Simulation summary

We ran r²SCAN + SOC on FrFeSe$_2$ (space group C2/c, No. 15) and found that its magnetic anisotropy constant is 0.028 MJ/m³ and its magnetic anisotropy energy is 0.023 meV per magnetic atom.

We ran r²SCAN + SOC on Co$_2$PdGe$_2$ (space group P4/mbm, No. 127) and found that its magnetic anisotropy constant is 0.11 MJ/m³ and its magnetic anisotropy energy is 0.021 meV per magnetic atom.